Simulation summary

r2SCAN predicts that IrAl (CsCl prototype), Σ3 (112)[1$\bar{1}$0] symmetric tilt grain boundary, P on Al site (solute on the most highly compressed Al site, 0.88 nm² of boundary per solute atom) (remark: not checked against measurements) has a segregation energy from a substitutional site in bulk IrAl (negative if bound) of -0.80 eV. RPBE ΔSCF on r²SCAN+rVV10 geometries predicts that a surface Mo atom (bonded to H and 10 Mo, and to Si of the adsorbate; level with the adsorbate-free surface's top heavy atom; one of 3 alike) beside intact adsorbed SiH4 on clean Mo(110) (surface concentration Γ = 0.89 nm⁻²) (remark: its lab check passed, but had no case like this; partly dissociated, with a bond stretched by over 18%; at best metastable, as a reacted form is lower) has a core-level Mo 3d5/2 binding energy (from the Fermi level, calibrated to one measured line) of 227.66 eV and a core-level Mo 3d5/2 binding-energy shift (relative to the substrate's own line) of -0.23 eV. rev-vdW-DF2 gives the dissociation of adsorbed BO into adsorbed B and O on Al/Ni-terminated NiAl(110) (remark: the barrier may be too low, as DFT didn't follow the whole path) a B-O distance in the transition state (breaking bond) of 2.08 Å, a magnitude of the transition state's imaginary frequency (rigid slab) of 78 cm-1, a net Bader charge on the adsorbate in the transition state of -2.14 e and a zero-point correction to the forward barrier of -0.03 eV. r²SCAN+rVV10 + transition-state theory with a kT/h prefactor predicts that a trivalent silicon defect bonded to three Si atoms near the interface of HfO$_2$/SiO$_2$ on Si(001) (0.6 Å into the Si from interface 4, the lower (001) face of Si against SiO2, total charge 0, reaction: Si-H + H2O → Si-OH + H2) (remark: one path at one site in one model; an end point may not be fully relaxed; the products have a lower arrangement; not checked against measurements) has a log10 of the zero-point-corrected reverse rate per second (at 125 °C) of -8.6 and a log10 of the zero-point-corrected reverse rate per second (at 400 °C) of 0.4. HSE06 on r²SCAN geometries predicts that an O atom (bonded to 1 In, 1 Ga and 1 Zn; 2.90 Å from the defect) at an O vacancy (charge 0; the missing O was bonded to 2 In and 2 Ga; nearest metals In at 2.1 Å, In at 2.1 Å, Ga at 2.1 Å, Ga at 2.4 Å and In at 3.5 Å) in amorphous mixed oxide of indium, gallium and zinc in the atomic proportions 3:2:1 (remark: such values missed their lab check; a learned potential made the glass) has a quadrupole coupling C_Q of ¹⁷O of 4.74 MHz. transition-state theory on r²SCAN+rVV10 gives the reaction Si2H6(g) → Si2H5* + H* (dissociative adsorption; Si2H5 goes to the C atom and H to the Si atom) at the two atoms of one dimer (bare Si and bare C) on adsorbate-free Si(001)-(2×1) (2.36 nm² supercell) (remark: this method missed its lab check on barriers) a log10 of the rate constant of crossing the barrier in s⁻¹ (from the adsorbed state, 800 °C) of 11.7 and a log10 of the rate constant of crossing the barrier in s⁻¹ (from the adsorbed state, 1000 °C) of 11.8. rev-vdW-DF2 predicts that the Cr(CO)$_6$ adsorption complex on clean Cu(111) (coverage 1.14 per nm², reacted: split into CrC5O5 (on Cu) and CO (on Cu), 1 Cr-C bond opened) (remark: the same calculation in r2SCAN+rVV10 missed its lab check; other products may be lower) has a reactive adsorption energy from the gas (negative if exothermic) of -0.93 eV. rev-vdW-DF2//r²SCAN+rVV10 predicts that the reaction O-[C3H9Si]* + Hf(OtBu)4 → O-Hf(OtBu)3* + [C3H9Si]OtBu (Hf(OtBu)4 = tetrakis(tert-butoxo)hafnium) at a full inhibitor layer of (dimethylamino)trimethylsilane (bound by SiMe3(NMe2) + H* → SiC3H9* + C2H7N; 2.5 per nm²), less one molecule per cell, on amorphous HfO$_2$ with 6.7×10¹⁴ OH/cm² (surface cell area 1.19 nm²) (remark: not checked against measurements; an unconfirmed saddle; crowded by its periodic images; one patch of a glass that a learned potential made) has an activation barrier (from the adsorbed state) of 2.00 eV.